formula	system	functional	remark	initial-state ΔBE(In 1s) vs. the In mean in the defect-free film [eV]	initial-state contribution to the In 1s binding energy shift, referenced to the same atom with no defect present [eV]
amorphous-phase In2O3	In atom (bonded to 5 O; 3.86 Å from the defect) at an O vacancy holding one H (charge +1; as H on metal; the missing O was bonded to 4 In; nearest metals In at 2.2 Å, In at 2.3 Å, In at 2.3 Å, In at 2.6 Å and In at 3.9 Å)	r²SCAN	not checked against measurements; a learned potential made the glass; without the cell's charged background, about 0.2 eV higher per unit of positive charge; with the core hole its sign may differ	0.18	0.07
amorphous indium zinc oxide with an atomic In:Zn ratio of 5:1	In atom (bonded to 5 O; to 6 O without the defect; 2.73 Å from the defect) at interstitial H (charge +1; as a hydroxyl; nearest metals In at 2.6 Å, In at 2.7 Å, In at 2.8 Å, In at 2.9 Å and In at 3.0 Å)	r²SCAN	not checked against measurements; a learned potential made the glass; without the cell's charged background, about 0.2 eV higher per unit of positive charge; with the core hole its sign may differ	0.26	0.13
amorphous indium zinc oxide with an atomic In:Zn ratio of 2:1	In atom (neighbours O at 2.12, 2.20, 2.22, 2.26 and 2.44 Å; H at 1.81 Å; nearest metal Zn at 3.19 Å; 1.8 Å from the defect) at interstitial H (charge -1; as H on metal; nearest metals In at 1.8 Å, Zn at 2.2 Å, Zn at 2.5 Å, In at 2.7 Å and In at 3.0 Å)	r²SCAN	not checked against measurements; a learned potential made the glass; usually not the lowest form at this charge; includes a lasting rearrangement of the glass; without the cell's charged background, about 0.2 eV higher per unit of positive charge; with the core hole its sign may differ	-0.03	-0.14
amorphous indium gallium oxide with an atomic In:Ga ratio of 2:1	In atom (neighbours O at 2.03, 2.04, 2.08, 2.25 and 2.27 Å; nearest metal In at 3.14 Å; 2.27 Å from the defect) at an O vacancy (charge +2; the missing O was bonded to 4 In; nearest metals In at 2.3 Å, In at 2.3 Å, In at 2.5 Å, In at 2.7 Å and Ga at 3.8 Å)	r²SCAN	not checked against measurements; a learned potential made the glass; without the cell's charged background, about 0.2 eV higher per unit of positive charge; with the core hole its sign may differ	0.33	0.68
amorphous multicomponent oxide with In, Ga and Zn cations in a mole ratio of 2:1:2	In atom (bonded to 6 O; to 5 O without the defect; 3.89 Å from the defect) at interstitial H (charge -1; as H on metal; nearest metals Ga at 1.6 Å, Ga at 1.9 Å, Zn at 3.1 Å, In at 3.1 Å and Ga at 3.4 Å)	r²SCAN	not checked against measurements; a learned potential made the glass; usually not the lowest form at this charge; includes a lasting rearrangement of the glass; without the cell's charged background, about 0.2 eV higher per unit of positive charge; with the core hole its sign may differ	-0.16	-0.40
amorphous multicomponent oxide with In, Ga and Zn cations in a mole ratio of 5:1:6	In atom (with a share of the trapped electrons; neighbours O at 2.14, 2.21 and 2.25 Å; nearest metal Zn at 2.72 Å; 1.44 Å from the defect) at an O vacancy with one H 2.1 Å away (charge -1; as H on metal; the missing O was bonded to 2 In and 2 Zn; the metals nearest to the vacant site are In at 1.4 Å, Zn at 2.2 Å, Zn at 2.6 Å, Zn at 2.7 Å and In at 2.7 Å)	r²SCAN	not checked against measurements; a learned potential made the glass; the structure isn't a minimum in HSE06; it may ionize in a larger cell; metals trap two of the electrons, and in HSE06 such forms are almost never as stable as charge +1; without the cell's charged background, about 0.2 eV higher per unit of positive charge; with the core hole its sign may differ	0.37	0.08